DFT results

[r²SCAN] AgTaO₃ in No. 12, -0.8% biaxial strain in the (010) plane: maximum first-shell bond length around oxygen = 2.258 Å, strain component in the direction normal to (010) = 0.821 %
[r²SCAN] WO₃ in No. 14, +3.6% shear strain between [001] and [010]: maximum first-shell bond length around oxygen = 2.028 Å
[r²SCAN] Ru2CuPtO8 in Immm, -1.5% biaxial strain in the (100) plane: maximum first-shell bond length around oxygen = 2.025 Å, strain component in the direction normal to (100) = 1.289 %
[r2SCAN+rVV10] MoO3-II in P21/m, +3% biaxial strain in the (001) plane: maximum first-shell bond length around oxygen = 1.980 Å, strain component in the direction normal to (001) = -3.844 %
[r²SCAN] Ca₃WO₆ in No. 12, +1.5% uniaxial strain along [100]: maximum first-shell bond length around oxygen = 1.928 Å, mean ε_trans = -0.321 %
[PBEsol] Gd2Si2O7 in C2/m, -0.75% biaxial strain in the (100) plane: maximum first-shell bond length around oxygen = 1.647 Å, strain component in the direction normal to (100) = 0.650 %
[r²SCAN] Sr₂Sb₂O₇ in No. 74, -1.6% biaxial strain in the (001) plane: maximum first-shell bond length around oxygen = 2.008 Å, strain component in the direction normal to (001) = 1.069 %
[r²SCAN] NiSbO₂ in No. 20, +3% uniaxial strain along [100]: maximum first-shell bond length around oxygen = 2.287 Å, mean ε_trans = -0.993 %